Calculated properties

dehydrated a-SiO$_2$ (strained, exposed Si sites, 1.4 free OH nm⁻²), N atom (in C3H8N; bonded to 2 C, and to Si of the surface) of reacted Hf(NEtMe)4 (split into C6H16HfN2 (on O and Si) and 2 × C3H8N (on Si)), adsorbate coverage of 0.69 per nm²
functional: PBEsol ΔSCF on r2SCAN+rVV10 geometries
remark: its lab check passed, but had no case like this; one small patch, and a learned potential made the glass; the surface is metastable, as it has a lower form; other products may be lower
core-level N 1s binding energy (from the vacuum level of the adsorbate-free surface, calibrated to one measured line): 403.90 eV